Simulation summary

| Compound | Symmetry | Method | Calculated energy gap [eV] |
|---|---|---|---|
| 9R-BaMnO<sub>3</sub> | R-3m | HSE | 3.59 |